HSE06-D3(BJ)//r2SCAN+rVV10 predicts that the etch step (*N)SiF3 + HF(g) + HF(g) → *NH + HF(g) + SiF4(g) (HF breaking the last Si-N back bond, with a second HF as the proton's relay; once the site has reacted with 2 HF; the site also has a dative bond to *NH2) on Si3N4 (amorphous, surface NH2: 4.3 nm⁻², surface NH: 4.3 nm⁻²) (pentacoordinate Si, starting bonds 1.61/1.61/1.63 Å to F and 1.73/2.15 Å to N, dissociation of the 1.73 Å bond, 1.16 nm² per cell) (remark: not checked against measurements; one patch of a glass that a learned potential made; one site of one small amorphous model; the surface is metastable, as it has a lower form) has an energy of co-adsorption of both molecules prior to reaction (exothermic negative) of -1.39 eV.